{"formula": "Ti6Ge5", "sg": "Ibam", "xc": "r2SCAN with the coupling to phonons", "electronic heat capacity coefficient γ_el (r2SCAN functional) [mJ/(mol K²)]": 47.56}